DFT results

KH₂AsO₄ in No. 43; r²SCAN+rVV10; B_0 31 GPa
Ag₂HgGeSeS₃ in No. 8; G0W0@r²SCAN (with r²SCAN's spin-orbit coupling added); calculated minimum direct band gap (G0W0+SOC) 0.99 eV; calculated difference between the direct and fundamental band gaps (G0W0+SOC) 0.00 eV
Rb₂HgSe₂ in No. 72; r²SCAN+rVV10; ρ 5.05 g cm⁻³; energy relative to the most stable decomposition products 8 meV/atom; cohesive energy E_c 2.56 eV/atom
In₂₄TaAs₇O₅₆ in No. 5; r2SCAN; ρ 7.13 g cm⁻³; energy relative to the most stable decomposition products 31 meV/atom; cohesive energy E_c 4.51 eV/atom
Mn₅Sn₇ in No. 107, (101) slab; r2SCAN; surface formation energy 0.71 J m⁻²
Ca₄Bi₂O in No. 139; G0W0@r²SCAN; calculated minimum direct gap minus fundamental gap from G0W0, excluding exciton binding 0.25 eV
Ti₁₅CrSi₁₆ in No. 8; r2SCAN; B_0 149 GPa
ScCo₃Zn₉ in No. 12, (001) slab; RPBE; OH adsorption energy using the revised PBE functional of Hammer, Hansen and Nørskov -0.37 eV; Cl adsorption energy (RPBE) -1.28 eV; difference in adsorption energy (Cl minus OH) calculated with the RPBE functional -0.908 eV